Relaxed structures from a DFT study of B2H6 adsorbed on Ge(100)-(2×1), with one OH and one H on each dimer, and every OH on the same side of the row

They can include metastable forms and reference structures, such as a clean host or a free molecule. Learned potentials proposed many of the starting structures, and made any amorphous part.

A slab (B2Ge56H30O4), relaxed in r2SCAN+rVV10 with the first 32 atoms held:
92
Lattice="11.3135 0 0 0 11.3135 0 0 0 32" pbc="T T F"
H 3.679 0.85 5.012
H 9.329 0.845 5
H 4.81 1.982 5.005
H 10.466 1.981 5.005
H 0.845 3.673 5
H 6.507 3.678 5.011
H 1.98 4.81 5.005
H 7.639 4.811 5.005
H 3.673 6.502 5
H 9.335 6.507 5.012
H 4.809 7.638 5.005
H 10.467 7.639 5.005
H 0.85 9.335 5.012
H 6.502 9.33 5
H 1.982 10.467 5.005
H 7.637 10.466 5.005
Ge 2.828 0 5.94
Ge 8.485 0 5.94
Ge 0 2.828 5.94
Ge 5.657 2.828 5.94
Ge 2.828 5.657 5.94
Ge 8.485 5.657 5.94
Ge 0 8.485 5.94
Ge 5.657 8.485 5.94
Ge 1.414 1.414 7.354
Ge 7.071 1.414 7.354
Ge 4.243 4.243 7.354
Ge 9.899 4.243 7.354
Ge 1.414 7.071 7.354
Ge 7.071 7.071 7.354
Ge 4.243 9.899 7.354
Ge 9.899 9.899 7.354
Ge 11.295 0.023 8.76
Ge 2.806 2.847 8.761
Ge 8.512 2.818 8.759
Ge 0.009 5.631 8.761
Ge 5.638 5.681 8.761
Ge 2.858 8.472 8.758
Ge 8.461 8.504 8.762
Ge 5.67 11.284 8.759
Ge 4.232 1.4 10.09
Ge 7.088 4.262 10.094
Ge 9.882 7.059 10.096
Ge 1.433 9.915 10.088
Ge 9.903 1.421 10.247
Ge 1.402 4.234 10.246
Ge 4.253 7.081 10.251
Ge 7.058 9.888 10.253
Ge 5.694 2.795 11.412
Ge 0.036 8.457 11.41
Ge 2.819 0.014 11.502
Ge 8.462 5.681 11.516
Ge 8.48 0 11.677
Ge 11.308 2.829 11.727
Ge 2.825 5.659 11.671
Ge 5.655 8.483 11.745
Ge 4.337 4.157 12.893
Ge 9.998 9.818 12.897
Ge 7.01 1.478 13.005
Ge 9.817 4.316 13.028
Ge 1.355 7.136 12.995
Ge 4.16 9.972 13.04
Ge 1.466 1.356 13.081
Ge 7.123 7.018 13.124
Ge 3.422 2.337 14.218
Ge 9.105 7.999 14.236
Ge 5.153 0.518 14.274
Ge 7.965 3.331 14.285
Ge 6.142 5.064 14.261
Ge 10.82 6.166 14.267
Ge 2.297 8.989 14.278
Ge 0.495 10.741 14.251
H 5.52 0.201 15.733
H 8.319 2.948 15.73
H 11.194 5.829 15.72
H 2.627 8.595 15.723
H 6.003 8.646 15.732
O 3.231 3.113 15.846
O 5.498 5.362 15.918
O 8.999 8.79 15.858
O 11.243 11.133 15.906
H 4.786 4.726 16.092
H 10.547 10.506 16.154
H 2.84 2.526 16.501
H 8.615 8.21 16.529
B 5.626 8.53 16.856
H 5.677 7.252 17.169
H 4.597 9 17.217
H 7.633 7.179 17.683
H 6.578 8.937 17.675
B 6.592 7.666 18.01
H 6.212 7.553 19.129

A slab (B2Ge56H30O4), relaxed in r2SCAN+rVV10 with the first 32 atoms held:
92
Lattice="11.3135 0 0 0 11.3135 0 0 0 32" pbc="T T F"
H 3.679 0.85 5.012
H 9.329 0.845 5
H 4.81 1.982 5.005
H 10.466 1.981 5.005
H 0.845 3.673 5
H 6.507 3.678 5.011
H 1.98 4.81 5.005
H 7.639 4.811 5.005
H 3.673 6.502 5
H 9.335 6.507 5.012
H 4.809 7.638 5.005
H 10.467 7.639 5.005
H 0.85 9.335 5.012
H 6.502 9.33 5
H 1.982 10.467 5.005
H 7.637 10.466 5.005
Ge 2.828 0 5.94
Ge 8.485 0 5.94
Ge 0 2.828 5.94
Ge 5.657 2.828 5.94
Ge 2.828 5.657 5.94
Ge 8.485 5.657 5.94
Ge 0 8.485 5.94
Ge 5.657 8.485 5.94
Ge 1.414 1.414 7.354
Ge 7.071 1.414 7.354
Ge 4.243 4.243 7.354
Ge 9.899 4.243 7.354
Ge 1.414 7.071 7.354
Ge 7.071 7.071 7.354
Ge 4.243 9.899 7.354
Ge 9.899 9.899 7.354
Ge 11.293 0.024 8.761
Ge 2.805 2.849 8.76
Ge 8.512 2.817 8.76
Ge 0.011 5.632 8.761
Ge 5.638 5.68 8.761
Ge 2.856 8.472 8.759
Ge 8.463 8.504 8.761
Ge 5.671 11.285 8.759
Ge 4.232 1.403 10.087
Ge 7.087 4.261 10.094
Ge 9.887 7.061 10.097
Ge 1.429 9.914 10.089
Ge 9.904 1.423 10.249
Ge 1.403 4.236 10.249
Ge 4.249 7.078 10.25
Ge 7.061 9.889 10.25
Ge 5.691 2.797 11.413
Ge 0.036 8.458 11.419
Ge 2.816 0.018 11.496
Ge 8.468 5.678 11.51
Ge 8.482 0 11.678
Ge 11.307 2.832 11.731
Ge 2.823 5.659 11.679
Ge 5.655 8.483 11.734
Ge 4.334 4.155 12.901
Ge 9.994 9.816 12.908
Ge 7.01 1.479 13
Ge 9.816 4.32 13.035
Ge 1.353 7.137 13.007
Ge 4.16 9.974 13.024
Ge 1.466 1.354 13.08
Ge 7.123 7.015 13.106
Ge 3.421 2.33 14.223
Ge 9.084 8 14.242
Ge 5.156 0.513 14.269
Ge 7.964 3.326 14.284
Ge 6.148 5.068 14.255
Ge 10.813 6.174 14.28
Ge 2.306 8.994 14.28
Ge 0.497 10.741 14.255
H 5.523 0.174 15.723
H 8.319 2.926 15.722
H 11.195 5.832 15.729
H 2.667 8.617 15.725
O 8.909 8.807 15.848
O 3.222 3.099 15.852
O 5.517 5.413 15.909
O 11.256 11.143 15.912
H 4.801 4.791 16.108
H 10.538 10.542 16.16
H 2.819 2.509 16.499
H 8.335 5.953 16.506
H 8.515 8.241 16.523
B 7.849 5.686 17.564
H 6.717 6.337 17.718
H 7.716 4.558 17.907
H 7.568 8.117 18.254
H 8.522 6.328 18.513
B 7.403 6.994 18.62
H 6.937 6.772 19.689

A slab (B2Ge56H30O4), relaxed in r2SCAN+rVV10 with the first 32 atoms held:
92
Lattice="11.3135 0 0 0 11.3135 0 0 0 32" pbc="T T F"
H 3.679 0.85 5.012
H 9.329 0.845 5
H 4.81 1.982 5.005
H 10.466 1.981 5.005
H 0.845 3.673 5
H 6.507 3.678 5.011
H 1.98 4.81 5.005
H 7.639 4.811 5.005
H 3.673 6.502 5
H 9.335 6.507 5.012
H 4.809 7.638 5.005
H 10.467 7.639 5.005
H 0.85 9.335 5.012
H 6.502 9.33 5
H 1.982 10.467 5.005
H 7.637 10.466 5.005
Ge 2.828 0 5.94
Ge 8.485 0 5.94
Ge 0 2.828 5.94
Ge 5.657 2.828 5.94
Ge 2.828 5.657 5.94
Ge 8.485 5.657 5.94
Ge 0 8.485 5.94
Ge 5.657 8.485 5.94
Ge 1.414 1.414 7.354
Ge 7.071 1.414 7.354
Ge 4.243 4.243 7.354
Ge 9.899 4.243 7.354
Ge 1.414 7.071 7.354
Ge 7.071 7.071 7.354
Ge 4.243 9.899 7.354
Ge 9.899 9.899 7.354
Ge 11.293 0.024 8.76
Ge 2.805 2.849 8.76
Ge 8.511 2.816 8.759
Ge 0.01 5.633 8.761
Ge 5.638 5.68 8.761
Ge 2.855 8.471 8.759
Ge 8.462 8.504 8.762
Ge 5.672 11.285 8.759
Ge 4.232 1.403 10.087
Ge 7.086 4.259 10.093
Ge 9.886 7.062 10.099
Ge 1.426 9.913 10.089
Ge 9.902 1.421 10.248
Ge 1.402 4.236 10.248
Ge 4.249 7.078 10.249
Ge 7.061 9.889 10.251
Ge 5.689 2.798 11.416
Ge 0.03 8.463 11.424
Ge 2.817 0.016 11.492
Ge 8.467 5.676 11.508
Ge 8.48 -0.001 11.681
Ge 11.305 2.831 11.727
Ge 2.822 5.66 11.677
Ge 5.654 8.482 11.734
Ge 4.33 4.155 12.904
Ge 9.987 9.817 12.922
Ge 7.006 1.477 13.002
Ge 9.816 4.318 13.033
Ge 1.35 7.136 13.005
Ge 4.16 9.975 13.024
Ge 1.466 1.353 13.071
Ge 7.122 7.011 13.102
Ge 3.413 2.329 14.223
Ge 9.076 7.994 14.248
Ge 5.15 0.514 14.271
Ge 7.961 3.326 14.281
Ge 6.147 5.067 14.255
Ge 10.812 6.173 14.278
Ge 2.305 8.993 14.277
Ge 0.5 10.745 14.254
H 5.512 0.176 15.726
H 8.307 2.934 15.725
H 11.202 5.826 15.723
H 2.664 8.613 15.722
O 3.195 3.096 15.85
O 5.544 5.395 15.923
O 8.87 8.761 15.867
O 11.279 11.169 15.913
H 4.778 4.828 16.098
H 10.572 10.569 16.187
H 8.47 5.759 16.428
H 2.77 2.511 16.486
H 8.468 8.158 16.506
B 8.008 5.933 17.514
H 7.088 5.032 17.733
H 7.603 7.004 17.849
H 8.353 3.551 18.321
H 8.878 5.516 18.409
B 7.945 4.619 18.645
H 7.491 4.818 19.725

A slab (B2Ge56H30O4), relaxed in r2SCAN+rVV10 with the first 32 atoms held:
92
Lattice="11.3135 0 0 0 11.3135 0 0 0 32" pbc="T T F"
H 3.679 0.85 5.012
H 9.329 0.845 5
H 4.81 1.982 5.005
H 10.466 1.981 5.005
H 0.845 3.673 5
H 6.507 3.678 5.011
H 1.98 4.81 5.005
H 7.639 4.811 5.005
H 3.673 6.502 5
H 9.335 6.507 5.012
H 4.809 7.638 5.005
H 10.467 7.639 5.005
H 0.85 9.335 5.012
H 6.502 9.33 5
H 1.982 10.467 5.005
H 7.637 10.466 5.005
Ge 2.828 0 5.94
Ge 8.485 0 5.94
Ge 0 2.828 5.94
Ge 5.657 2.828 5.94
Ge 2.828 5.657 5.94
Ge 8.485 5.657 5.94
Ge 0 8.485 5.94
Ge 5.657 8.485 5.94
Ge 1.414 1.414 7.354
Ge 7.071 1.414 7.354
Ge 4.243 4.243 7.354
Ge 9.899 4.243 7.354
Ge 1.414 7.071 7.354
Ge 7.071 7.071 7.354
Ge 4.243 9.899 7.354
Ge 9.899 9.899 7.354
Ge 11.294 0.023 8.761
Ge 2.805 2.848 8.761
Ge 8.512 2.817 8.759
Ge 0.009 5.631 8.761
Ge 5.638 5.68 8.761
Ge 2.858 8.471 8.758
Ge 8.461 8.504 8.762
Ge 5.671 11.284 8.759
Ge 4.232 1.4 10.088
Ge 7.088 4.26 10.094
Ge 9.883 7.059 10.098
Ge 1.431 9.914 10.088
Ge 9.904 1.422 10.248
Ge 1.401 4.235 10.248
Ge 4.251 7.079 10.251
Ge 7.06 9.889 10.253
Ge 5.694 2.794 11.413
Ge 0.037 8.457 11.414
Ge 2.817 0.016 11.498
Ge 8.462 5.68 11.514
Ge 8.481 0.001 11.679
Ge 11.306 2.831 11.73
Ge 2.823 5.658 11.674
Ge 5.654 8.483 11.739
Ge 4.337 4.156 12.894
Ge 9.999 9.819 12.901
Ge 7.011 1.48 13.007
Ge 9.816 4.32 13.032
Ge 1.353 7.135 13.002
Ge 4.16 9.973 13.031
Ge 1.466 1.355 13.081
Ge 7.12 7.018 13.117
Ge 3.421 2.335 14.219
Ge 9.09 8.006 14.236
Ge 5.153 0.515 14.273
Ge 7.961 3.336 14.287
Ge 6.139 5.069 14.262
Ge 10.811 6.176 14.274
Ge 2.303 8.99 14.277
Ge 0.498 10.739 14.254
H 5.517 0.181 15.729
H 8.316 2.952 15.731
H 11.186 5.837 15.725
H 5.722 8.337 15.737
H 2.656 8.605 15.72
O 3.225 3.11 15.848
O 5.489 5.366 15.915
O 8.961 8.797 15.856
O 11.253 11.138 15.91
H 4.779 4.725 16.085
H 10.551 10.521 16.163
H 2.833 2.521 16.501
H 8.422 8.284 16.471
B 5.939 8.033 16.868
H 6.932 7.45 17.18
H 4.905 7.401 17.368
H 5.836 9.116 17.618
H 3.824 9.051 17.864
B 4.822 8.465 18.135
H 5.084 8.156 19.251
